First-principles data

| crystal | space group | case | theory | result |
|---|---|---|---|---|
| trigonal Ti3InS6 | P-3m1 | neutral V_Ti defect (site 2 of 2), calculated in a cell of 30 atoms | rVV10 | density of states within about 0.4 eV of the Fermi level 0.316 states/eV per atom |
| Sr2Pd4Sn3As | P-4m2 | neutral Sn vacancy (4-fold site), 30-atom cell | PBEsol | density of states within about 0.4 eV of the Fermi level 0.493 states/eV per atom |
| tetragonal Hf5Zr2N7 | I4/mmm | C_N defect (site 2 of 4), doped with 2.86% carbon | r2SCAN | density of states within about 0.4 eV of the Fermi level 0.291 states/eV per atom |
| tetragonal MnPd5As | P4/mmm | Si_As defect, 1 out of 4 | r2SCAN+rVV10 | density of states within about 0.4 eV of the Fermi level 0.324 states/eV per atom; spin polarisation near the Fermi level 22.80 %; net spin moment of the cell 17.97 μB; largest spin moment on one atom 4.305 μB |